Calculated properties

ZrSnS₂Se₂ in C2/m, sheet, 1 layer
functional: r2SCAN-L
calculated band gap: 0.32 eV

CaMg5Sc4 in P4/mmm
functional: LDA
density of states within about 0.4 eV of the Fermi level: 1.101 states/eV per atom

Pt₅CdP in P4/mmm, Al substitutional on Cd, 1 in 4
functional: GGA-PBEsol
density of states within about 0.4 eV of the Fermi level: 0.389 states/eV per atom

TiPdP(001) surface in Pnma, 10.9 Å film
functional: HSE06
density of states within about 0.2 eV of the Fermi level: 0.520 states/eV per atom

Zr₅Te₆ in P-3m1
functional: r²SCAN
lattice constant a: 11.82 Å
lattice constant c: 7.144 Å

Au2In3 in P63/mmc, (0001) surface, 19.9 Å film
functional: WC
calculated band gap: 0.00 eV

VSnS₄(001) surface in P2₁/c, 6.2 Å film
functional: r²SCAN
ionization potential: 5.54 eV

RbSnCl₂I(110) surface in P2₁/m, 9.2 Å film
functional: r2SCAN+D3(BJ)-ATM
surface energy: 0.15 J/m2